First-principles data

Task: estimate the PBEsol result for Ge3C (R3m) (-2.25% uniaxial strain along [11-20], other dimensions held).
Answer: ρ(300 K) 54 uOhm cm